DFT results

At the r2SCAN level, vanadium (V, which isn't a vacancy) on Si's site next to interstitial C in 4H-SiC (space group P63mc) (4H polytype, charge +2, Cs symmetry) (remark: further local modes may be missing) shows a mean distance from C to 2 C neighbours (for the defect's C) of 1.453 Å and a net spin moment of 1 μB.